First-principles data

Q: What does r2SCAN meta-GGA give for γ-MoC?
A: The mass density is 8.67 g/cm³, the decomposition energy ΔE_d (compound minus competing phases) is -59 meV per atom, the E_coh per atom is 6.78 eV/atom and the DOS at the Fermi level is 0.19 per eV per atom.
Measurements on MoC (P-6m2) find a density of 8.7 g/cm³ (γ, hexagonal).

Task: estimate the r2SCAN meta-GGA result for Zn₂Pt₃BaP₂ in #164.
Answer: mass density 9.11 g/cm³, decomposition energy ΔE_d (compound minus competing phases) 218 meV per atom, E_coh per atom 4.25 eV/atom and DOS at the Fermi level 0.26 per eV per atom

Q: What does r2SCAN meta-GGA give for AuAl in Pnma (no spin)?
A: The mass density is 10.77 g/cm³, the E_coh per atom is 3.91 eV/atom and the DOS at the Fermi level is 0.233 per eV per atom.
When AuAl (distorted MnP (B31) type, P21/m) is measured, the density is 11 g/cm³ (X-ray density, Guinier X-ray diffraction).

Task: estimate the r²SCAN+rVV10 result for Bi3GaSe6 in C2/m.
Answer: mass density 6.88 g/cm³, decomposition energy ΔE_d (compound minus competing phases) 22 meV per atom and E_coh per atom 3.17 eV/atom

Task: estimate the r2SCAN meta-GGA result for CoHfLaSi in #38.
Answer: mass density 8.00 g/cm³, decomposition energy ΔE_d (compound minus competing phases) 116 meV per atom, E_coh per atom 5.44 eV/atom and DOS at the Fermi level 0.62 per eV per atom

Task: estimate the r2SCAN meta-GGA result for NbMnAs in Pnma.
Answer: mass density 8.20 g/cm³, decomposition energy ΔE_d (compound minus competing phases) 2 meV per atom, E_coh per atom 4.70 eV/atom and DOS at the Fermi level 0.45 per eV per atom

Task: estimate the r²SCAN+rVV10 result for Cu₂Se in #92.
Answer: mass density 6.96 g/cm³ and E_coh per atom 3.70 eV/atom
Experimentally, Cu2Se (cubic C1, Fm-3m) has a density of 6.84 g/cm³. Experimentally, Cu2Se (phase not stated) has a cohesive energy of 3.34 eV per atom (heats of formation).

Q: What does r2SCAN meta-GGA give for MoCu₂O₃ in #143 (ISPIN = 1)?
A: The mass density is 5.26 g/cm³, the E_coh per atom is 4.94 eV/atom and the DOS at the Fermi level is 0.268 per eV per atom.

Task: estimate the r2SCAN meta-GGA result for CdBaO₂ in #123.
Answer: mass density 6.65 g/cm³, decomposition energy ΔE_d (compound minus competing phases) 131 meV per atom, E_coh per atom 4.12 eV/atom and DOS at the Fermi level 0.09 per eV per atom

Task: estimate the r2SCAN meta-GGA result for BaSr3Pt5 in P-62m.
Answer: mass density 10.22 g/cm³, decomposition energy ΔE_d (compound minus competing phases) 217 meV per atom, E_coh per atom 4.69 eV/atom and DOS at the Fermi level 0.37 per eV per atom

Q: What does r2SCAN meta-GGA give for BaO in #186?
A: The mass density is 4.89 g/cm³, the decomposition energy ΔE_d (compound minus competing phases) is 83 meV per atom and the E_coh per atom is 5.12 eV/atom.
Measurements on BaO (Fm-3m) find a cohesive energy of 983 kJ/mol (298.15 K, enthalpy of atomisation at 298 K). Measurements on BaO (cubic, Fm-3m) find a density of 5.992 g/cm³ (single crystal, 298 K).

Task: estimate the r2SCAN meta-GGA result for L12 Pd₃Mn in #221.
Answer: mass density 10.46 g/cm³, decomposition energy ΔE_d (compound minus competing phases) -1 meV per atom, E_coh per atom 4.24 eV/atom and DOS at the Fermi level 0.79 per eV per atom

Q: What does r2SCAN meta-GGA give for Nb₅Mg₃Ca in #156?
A: The mass density is 5.20 g/cm³, the decomposition energy ΔE_d (compound minus competing phases) is 413 meV per atom, the E_coh per atom is 4.01 eV/atom and the DOS at the Fermi level is 1.04 per eV per atom.

Q: What does r²SCAN+U give for PtNiCuO₄ in #91?
A: The mass density is 8.43 g/cm³ and the DOS at the Fermi level is 0.086 per eV per atom.

Q: What does r2SCAN meta-GGA give for Ir₂Ag₂O₅ in #25?
A: The mass density is 10.39 g/cm³, the decomposition energy ΔE_d (compound minus competing phases) is 27 meV per atom, the E_coh per atom is 4.45 eV/atom and the DOS at the Fermi level is 0.41 per eV per atom.

Q: What does r²SCAN+rVV10 give for BiGeTe₃ in #162?
A: The mass density is 6.48 g/cm³, the decomposition energy ΔE_d (compound minus competing phases) is -28 meV per atom and the E_coh per atom is 3.01 eV/atom.

Q: What does r²SCAN+rVV10 give for SnSb2O7 in Pnna?
A: The mass density is 6.77 g/cm³, the decomposition energy ΔE_d (compound minus competing phases) is 47 meV per atom and the E_coh per atom is 4.48 eV/atom.

Q: What does r2SCAN meta-GGA give for InBiO₄ in #13?
A: The mass density is 8.22 g/cm³ and the E_coh per atom is 3.97 eV/atom.

Task: estimate the r²SCAN+U+rVV10 result for VSbO₄Se in #4.
Answer: mass density 4.30 g/cm³, decomposition energy ΔE_d (compound minus competing phases) 190 meV per atom and DOS at the Fermi level 0.16 per eV per atom

Task: estimate the r²SCAN+D4 result for HfZrPt2GeSi in P21/m.
Answer: mass density 12.78 g/cm³ and DOS at the Fermi level 0.069 per eV per atom

Q: What does r²SCAN+rVV10 give for Bi₅In₂Ni₃ in #12?
A: The mass density is 10.13 g/cm³, the decomposition energy ΔE_d (compound minus competing phases) is 18 meV per atom, the E_coh per atom is 3.35 eV/atom and the DOS at the Fermi level is 0.41 per eV per atom.

Q: What does r2SCAN meta-GGA give for MoGaYO₆ in #33?
A: The mass density is 5.69 g/cm³, the decomposition energy ΔE_d (compound minus competing phases) is 30 meV per atom and the E_coh per atom is 5.94 eV/atom.

Q: What does r2SCAN meta-GGA give for Te₂S₃ in #154?
A: The mass density is 3.85 g/cm³, the decomposition energy ΔE_d (compound minus competing phases) is 44 meV per atom and the E_coh per atom is 2.64 eV/atom.

Task: estimate the r2SCAN meta-GGA result for Ti₅Ge in #65.
Answer: mass density 5.11 g/cm³, decomposition energy ΔE_d (compound minus competing phases) 56 meV per atom, E_coh per atom 4.83 eV/atom and DOS at the Fermi level 1.15 per eV per atom